{"formula": "HFeO2", "sg": "P1", "xc": "PBEsol+DMFT", "max. long-lived d moment (PM state) [μB]": 4.714, "maximum short-time (τ = 0) d-shell moment [μB]": 4.740}
{"formula": "CrPdP", "sg": "P-62m", "xc": "r²SCAN", "electronic density of states near the Fermi level (within about 0.2 eV) [states/eV per atom]": 0.223, "spin polarization P close to the Fermi level [%]": -2.11, "highest spin moment of any atom [μB]": 3.372}
{"formula": "RbKAu2S2", "sg": "Amm2", "xc": "PBEsol", "E_f [eV atom⁻¹]": -0.73}
{"formula": "Ge5Si2C", "sg": "Cmm2", "case": "neutral Si vacancy, 32-atom cell, chemical potentials of the pure elements", "xc": "HSE06", "remark": "doubtful: it includes the strain energy of another functional's geometry", "formation energy E_f [eV]": 2.21}